DFT results

IrF6* → IrF5* + F* on Ir(211) already carrying 6.4 × 10¹⁴ CH3/cm², surface cell area 1.09 nm²
functional: optB88-vdW//rev-vdW-DF2
remark: the same calculation in rev-vdW-DF2 missed its lab check on clean surfaces' barriers; it binds differently on the clean surface
energy of the transition state less that on the clean surface, both relative to the gas: 0.70 eV

reaction Mo(PhEt)2* + O* → Mo(cyclo[C(CHCH3)CHCHCHCHCH])(PhEt)* + OH* on Mo(321) precovered with 7.8 O per nm², 1.67 nm² cell, PhEt: ethylbenzene
functional: r2SCAN+rVV10//rev-vdW-DF2
remark: the same calculation in rev-vdW-DF2 missed its lab check on clean surfaces' barriers; the barrier may be far too high, as the path may not begin at the reactant's lowest pose; the clean surface was searched harder than the layer; only an estimate, as no saddle converged; it binds differently on the clean surface; the clean surface's cell may differ in width
energy of the transition state less that on the clean surface, both relative to the gas: 4.37 eV

reaction (CH3)2NNH2* → N(CH3)2* + NH2* on Ru(0001) precovered with 1.9 (Cp) per nm², surface cell area 1.59 nm²
functional: optB88-vdW//rev-vdW-DF2
remark: the same calculation in rev-vdW-DF2 missed its lab check on clean surfaces' barriers; the clean surface's cell may differ in width
energy of the transition state less that on the clean surface, both relative to the gas: 0.52 eV